Simulation summary

With r2SCAN+U, we obtain for MgMn6P6O24 (P1) a formation enthalpy of -2.34 eV per atom.
With r2SCAN, we obtain for BiZn6Ag6 (Immm) an Ag 4d PDOS at E_F (states/eV/Ag atom) of 0.029, a Zn 3d PDOS at E_F (states/eV/Zn atom) of 0.005, a Bi 6s PDOS at E_F (states/eV/Bi atom) of 0.023 and a Bi 6p PDOS at E_F (states/eV/Bi atom) of 0.36.
Calculations on NiBa2PoO6 (C2/m) with r2SCAN+U yield a Ni–O nearest-neighbor distance of 2.02 Å, a Po–O nearest-neighbor distance of 2.03 Å and a Ba–O nearest-neighbor distance of 2.74 Å.
With r2SCAN, we obtain for Mg4Pt15In (P4/mmm) a zz component of the In electric-field-gradient tensor in its principal axis system of 1.49 ×10²¹ V/m², a η_Q(In) of 0.00, an In quadrupolar coupling magnitude of 27.8 MHz and a highest In NQR frequency of 4.64 MHz.
With r2SCAN+rVV10, we obtain for C2H8AsNO6 (P21/c) an effective electron mass at 5° to the a direction of 0.67 m₀, an electron effective mass m_e* along the b direction of 0.88 m₀ and an electron effective mass at 5° from the normal to the ab plane of 1.3 m₀.
With r2SCAN, we obtain for Pt4PbSr4O11 (P-1) an elastic constant C24 of -7.7 GPa, an elastic constant C25 of -1.6 GPa, an elastic constant C26 of -4.8 GPa, an elastic constant C34 of 1.9 GPa, an elastic constant C35 of -5.8 GPa and an elastic constant C36 of -0.1 GPa.
Calculations on CoY2C4 (Ibam) with r2SCAN yield a resistivity–mean free path product along the worst axis of 46.2 ×10⁻¹⁶ Ω m² and a spin polarization of the current of 47 %.
Calculations on AgGdS2 (P41212) with HSE06 yield a theoretical direct band gap of 2.78 eV.
Calculations on MnFeNi14 (P4/mmm) with r2SCAN yield a Mn 3d PDOS at E_F (states/eV/Mn atom) of 0.26, a Fe 3d PDOS at E_F (states/eV/Fe atom) of 0.34 and a Ni 3d PDOS at E_F (states/eV/Ni atom) of 1.05.
With r2SCAN, we obtain for Mo2WSi6 (C222) an elastic constant C11 of 448 GPa, an elastic constant C12 of 79.3 GPa, an elastic constant C13 of 138 GPa, an elastic constant C22 of 452 GPa, an elastic constant C23 of 134 GPa and an elastic constant C33 of 451 GPa.
Calculations on C26H18Br2N2Ni (P-1) with r2SCAN+rVV10 shifted to the HSE06 gap yield a zero-frequency electronic refractive index of 1.85, a high-frequency dielectric constant of 3.44, a n at 589 nm of 1.91, an optical anisotropy Δn in the long-wavelength limit of 0.318, a birefringence at 589 nm of 0.346 and an Abbe number (ν_d) of 20.
With r2SCAN, we obtain for CsNO2 (P3121) a theoretical band gap of 2.79 eV.
Calculations on BaSrAgZn (Amm2) with r2SCAN yield an elastic constant C11 of 41.9 GPa, an elastic constant C12 of 20.6 GPa, an elastic constant C13 of 19.0 GPa, an elastic constant C22 of 33.5 GPa, an elastic constant C23 of 18.3 GPa and an elastic constant C33 of 23.6 GPa.
Calculations on Pt6TaMg (P4/mmm) with r2SCAN yield a R at λ = 450 nm of 65 %, a R at λ = 550 nm of 56 %, a R at λ = 633 nm of 56 % and a R at λ = 650 nm of 57 %.
With r2SCAN, we obtain for NiTaAs (Pnma) an unscreened intraband plasma energy of 2.32 eV, a smallest principal value of unscreened ħω_p of 2.22 eV, a lowest bulk plasmon energy of 22.33 eV, an α_s (opaque sample) of 46 %, a light transmittance τ_v of a 10 nm layer of 25 % and a spectral width of the indefinite-permittivity range of 0.00 eV.
Calculations on SrBa2SbO6 (Fm-3m) with r2SCAN yield an ε_1 at 633 nm of 2.5 and an ε″(633 nm) of 0.33.
With r2SCAN, we obtain for Al5Co2Hf4 (P2/m) a mean atoms-in-molecules (AIM) basin volume for Hf of 15.4 Å³, a mean atoms-in-molecules (AIM) basin volume for Co of 18.0 Å³ and a mean atoms-in-molecules (AIM) basin volume for Al of 18.5 Å³.
Calculations on Sn4AsSeS2 (P2/m) with r2SCAN+rVV10 yield a plasma frequency of 4.34 eV, a Fermi-surface rms average of v_F of 7.58 ×10⁵ m/s, a product of electrical resistivity ρ and carrier mean free path λ of 21.0 ×10⁻¹⁶ Ω m², a minimum plasma frequency of 3.97 eV, a maximum Drude plasma frequency of 4.55 eV and a ρ × λ (best axis) of 18.9 ×10⁻¹⁶ Ω m².
Calculations on NpAc2CaO6 (P21/c) with r2SCAN+U yield a n(Ac 6d) per atom summed over filled states of 1.1, a centroid of the occupied Ac 6d PDOS (E_VBM = 0) of -3.45 eV, a n(Ac 5f) per atom summed over filled states of 0.4, a centroid of the occupied Ac 5f PDOS (E_VBM = 0) of -2.95 eV, a n(Np 6d) per atom summed over filled states of 1.4 and a centroid of the occupied Np 6d PDOS (E_VBM = 0) of -3.83 eV.
Calculations on MnPt3Se8 (R-3m) with HSE06 yield a theoretical direct band gap of 0.58 eV.
Calculations on Ca4Au5In (P4/mmm) with r2SCAN yield an interband ε_2 at 3 eV of 6.0 and an interband ε_2 at 5 eV of 5.4.
With r2SCAN, we obtain for Co12Gd2P7 (P-6) a Gd 5d PDOS at E_F (states/eV/Gd atom) of 0.33, a Gd 4f PDOS at E_F (states/eV/Gd atom) of 0.012, a Co 3d PDOS at E_F (states/eV/Co atom) of 0.38 and a P 3p PDOS at E_F (states/eV/P atom) of 0.17.
Calculations on NpSc2O6 (P42/mnm) with r2SCAN+U yield a formation enthalpy of -3.49 eV per atom.
With r2SCAN, we obtain for Cu3IrHf4 (Pmmm) a plasma frequency of 3.39 eV, a Fermi-surface rms average of v_F of 2.89 ×10⁵ m/s, a product of electrical resistivity ρ and carrier mean free path λ of 13.8 ×10⁻¹⁶ Ω m², a minimum plasma frequency of 2.12 eV, a maximum Drude plasma frequency of 4.34 eV and a ρ × λ (best axis) of 8.59 ×10⁻¹⁶ Ω m².